{"formula": "Zn2SiO4-V", "sg": "Imma", "case": "+3% biaxial strain in the (001) plane", "xc": "PET-OMAD-S (machine-learned potential)", "elastic strain energy [meV/atom]": 12.66, "avg. in-plane stress (+ = tension) [GPa]": 6.209}
{"formula": "MgC2", "sg": "C2/m", "xc": "r2SCAN", "me* [mₑ]": 0.46}
{"formula": "Ba2AuN", "sg": "Cmcm", "xc": "PBEsol", "remark": "without LO-TO splitting", "top zone-centre optical mode [1/cm]": 327}
{"formula": "La12NiAuIn4", "sg": "P-62m", "xc": "HSE06", "volume per atom [Å³/atom]": 32.0}
{"formula": "Mn3CdO4", "sg": "R-3m", "xc": "r2SCAN", "formation energy from the elements [eV/atom]": -1.68}
{"formula": "MgBeZn2Se4", "sg": "I-42m", "xc": "PBEsol", "me* [mₑ]": 0.15}
{"formula": "GaSbSe", "sg": "Cm", "case": "4 GPa", "xc": "mTASK", "me* [mₑ]": 0.56}
{"formula": "CrIr3", "sg": "Pm-3m", "case": "+0.75% shear strain between [110] and [001]", "xc": "r2SCAN", "magnetic moment per atom [μB/atom]": 0.33}
{"formula": "Sn3PtS6Se2", "sg": "C2/m", "xc": "r²SCAN+rVV10", "formation energy from the elements [eV/atom]": -0.53}
{"formula": "Y2BiS2", "sg": "I4/mmm", "xc": "MACE-MPA-0 (machine-learned potential)", "formation energy from the elements [eV/atom]": -1.31}
{"formula": "WSn3S2Se6", "sg": "P3m1", "xc": "revTPSS", "DOS within ~0.4 eV of EF [states/eV per atom]": 0.228}
{"formula": "TaNb2MoS8", "sg": "P-6m2", "case": "ε_[1-100] = +4.5%, uniaxial", "xc": "MS-B86bl", "DOS within ~0.4 eV of EF [states/eV per atom]": 0.513}
{"formula": "Ti4PdPtNi2Si4", "sg": "Pm", "case": "in the Hf4PdPtNi2Si4 lattice", "xc": "HSE06", "theoretical direct band gap [eV]": 0.981, "directional harmonic mean hole mass ⟨1/mh*⟩⁻¹ [mₑ]": 0.912}
{"formula": "LuOBiS2", "sg": "P4/nmm", "xc": "rev-vdW-DF2", "formation energy from the elements [eV/atom]": -1.83}
{"formula": "C18H12", "sg": "C2/c", "xc": "r²SCAN+D3(BJ)", "me* [mₑ]": 1.27}
{"formula": "anatase TiO2", "sg": "I41/amd", "case": "[001], [110] shear strain component = +2.25%", "xc": "MACE-MPA-0 (machine-learned potential)", "elastic strain energy [meV/atom]": 0.992, "τ [GPa]": 1.208}
{"formula": "Pd8AgAu", "sg": "P2/m", "xc": "EAM (force field)", "volume per atom [Å³/atom]": 15.1}
{"formula": "TiPt3Ag2", "sg": "Cmmm", "xc": "rev-vdW-DF2", "DOS within ~0.2 eV of EF [states/eV per atom]": 0.445}
{"formula": "CH8N4O4S", "sg": "P-1", "case": "2 GPa", "xc": "HSE06+D3(BJ)", "remark": "doubtful", "directional harmonic mean hole mass ⟨1/mh*⟩⁻¹ [mₑ]": 4.686}
{"formula": "V7Ir", "sg": "I4/mmm", "xc": "PBEsol", "c33 [GPa]": 370.8, "c44 [GPa]": 67.26, "VRH Poisson's ratio": 0.338, "longitudinal sound velocity vl (polycrystalline) [km/s]": 6.211, "polycrystalline transverse sound velocity [km/s]": 3.073, "Debye temperature derived from elastic moduli [K]": 437.5}
{"formula": "CrPt2Zn", "sg": "P4/mmm", "xc": "r2SCAN", "formation energy from the elements [eV/atom]": -0.52}
{"formula": "Ca3Mn2FeO9", "sg": "P3m1", "case": "in the Sr3Mn2FeO9 lattice", "xc": "PBEsol", "magnetic moment per atom [μB/atom]": 0.27}
{"formula": "IrAuF6", "sg": "R-3", "xc": "r2SCAN", "maximum site-projected spin moment [μB]": 0.892}
{"formula": "CaH2Se2", "sg": "P-3m1", "xc": "r²SCAN+rVV10", "theoretical direct band gap [eV]": 3.617}